DFT results

GW (G0W0@PBE) predicts that NaYGe2O6 (P4/mmm) (at 8 GPa) has a theoretical energy gap of 3.59 eV.